Computed values

Compound, Symmetry, Method, Remark, Mixing energy relative to GeS and GeSe in the P3m1 structure [meV/atom]
Ge8Se5S3, Cm, vdW-DF, doubtful: it includes the strain energy of another functional's geometry, 4.726